Computed values

## 3C-SiC (F-43m) with Mg on 3.12% of the C sites (1.5×10²¹ cm⁻³), periodic array of neutral dopants, at the undoped r2SCAN lattice, site symmetry 3m, no spin-orbit coupling
HSE06 on r2SCAN geometries results
remark: not checked against measurements; another form is close in energy, and other methods may prefer it
computed first moment of the lowest in-gap impurity band above the VBM: 1.40 eV
computed minimum energy of the lowest impurity band in the band gap, measured from the valence band maximum: 1.31 eV
computed top of the lowest impurity band in the band gap, measured from the valence band maximum: 1.81 eV
lowest in-gap IB filling: 100 %
Mg contribution to the lowest impurity band within the band gap: 4 %
magnesium-neighbour weight of the lowest impurity band in the gap: 42 %

## 2H-MoS2 (P63/mmc) substitutionally doped with ruthenium to 7.7×10²⁰ cm⁻³ (4.17% of the molybdenum sites), bulk vdW solid, neutral dopant array, undoped-host lattice parameters from r2SCAN+rVV10, site point group mm2, SOC off
TASK on r2SCAN+rVV10 geometries results
remark: not checked against measurements; another form is close in energy, and other methods may prefer it; the valence band edge is ill-defined
computed first moment of the lowest in-gap impurity band above the VBM: 0.30 eV
computed minimum energy of the lowest impurity band in the band gap, measured from the valence band maximum: 0.20 eV
computed top of the lowest impurity band in the band gap, measured from the valence band maximum: 0.36 eV
lowest in-gap IB filling: 100 %
Ru contribution to the lowest impurity band within the band gap: 23 %
ruthenium-neighbour weight of the lowest impurity band in the gap: 12 %